Computed values

| Compound | Symmetry | Case | Theory | Remark | Result |
|---|---|---|---|---|---|
| In2Al2SbAs3 | Cm | - | SCAN+rVV10 | - | average volume per atom 26.7 Å^3/atom |
| Ca2PdGe | Amm2 | - | r2SCAN+SOC | - | ΔE_f -0.71 eV per atom |
| Al6VMo | #123 | - | HSE06 | - | elastic constant C33 277.5 GPa; elastic constant C44 106.8 GPa; Hill-averaged Poisson ratio 0.234 |
| Cu3TaTi2 | #10 | - | PBEsol | - | ρ(300 K) 26.9 micro-ohm cm |
| RbHI2 | I4/mcm | - | HSE06 | - | calculated E_g^dir 4.714 eV; modulus of rigidity (Hill average) 4.36 GPa; Young's modulus (Voigt–Reuss–Hill average) 11.11 GPa; elastic constant C11 15.88 GPa; elastic constant C12 8.44 GPa; elastic constant C13 4.41 GPa |
| ordered Mg0.4Hg0.2Zn0.4Se | #160 | - | PET-OMat-S (machine-learned potential) | - | lowest ω_opt(Γ) (< 0 if imaginary) 20.02 cm^-1; directionally averaged lattice thermal conductivity κ_L at 300 K 2.427 W/(m K); κ_L (⊥ c, 300 K) 3.264 W/(m K); c-axis phonon thermal conductivity κ_ph at T = 300 K 0.752 W/(m K); lattice thermal conductivity (κ_xx + κ_yy + κ_zz)/3 at 300 K with one isotope per element 2.503 W/(m K) |
| Ga2Te3 | I41md | -0.75% biaxial strain in the (001) plane | optPBE-vdW | - | E_strained − E_unstrained 0.766 meV atom⁻¹; mean in-plane stress (negative in compression) -0.407 GPa |
| Mg2Cd2Zn2SO5 | C2 | - | PBEsol | - | bulk modulus B 107 GPa |
| Fr2Na3Br2Cl3 | Cm | - | r2SCAN | - | electron effective mass 0.36 mₑ |
| CdCu4Ca | #216 | - | PBEsol | - | ΔE_f -0.14 eV per atom |
| In2CaGe2 | #164 | - | r2SCAN | doubtful | ρ(300 K) 61.4 micro-ohm cm |
| Ru2YGeSi | #107 | under biaxial strain of +3% in the (001) plane | HSE06 | without LO-TO splitting | maximum zone-center phonon frequency (no LO-TO splitting) 369 cm^-1 |